Computed values

[MPB, on r2SCAN with the gap of HSE06] cubic Ge3O8Zn2 (space group P4332, No. 212): short-wavelength limit of anomalous group-velocity dispersion in a waveguide = 596 nm
[MPB, on r2SCAN with the gap of HSE06] ottemannite tin sesquisulfide: short-wavelength limit of anomalous group-velocity dispersion in a waveguide = 1306 nm
[MPB, on r2SCAN with the gap of HSE06] beta-Al2TiO5 (space group Cmcm): short-wavelength limit of anomalous group-velocity dispersion in a waveguide = 646 nm
[MPB, on r2SCAN with the gap of HSE06] cubic magnesium cadmium oxide (Mg3CdO4) (space group Pm-3m, No. 221): short-wavelength limit of anomalous group-velocity dispersion in a waveguide = 657 nm